Computed values

r2SCAN+U+rVV10 run on CoMnO4 (Pmm2) finished: shear modulus = 60 GPa, Young's modulus = 149 GPa
r2SCAN+rVV10 run on CsYCdSe3 (Cmcm) finished: shear modulus = 18 GPa, Young's modulus = 44 GPa
DFT-r2SCAN run on Li2Ag8Pb5Mg5S20 (I-4) finished: shear modulus = 14 GPa, Young's modulus = 39 GPa
DFT-r2SCAN run on Pt2SbTe3 (P-1) finished: shear modulus = 30 GPa, Young's modulus = 74 GPa
DFT-r2SCAN run on Lu3Mg2GaGe2O12 (P1) finished: shear modulus = 98 GPa, Young's modulus = 252 GPa
DFT-r2SCAN run on rhodium germanide (Pnma) finished: shear modulus = 62 GPa, Young's modulus = 165 GPa
DFT (LDA) run on Zn24S23 (Pm) finished: shear modulus = 36 GPa, Young's modulus = 94 GPa
DFT-PBEsol run on ordered Sr0.25Ca0.75 (Pm-3m) finished: shear modulus = 8 GPa, Young's modulus = 20 GPa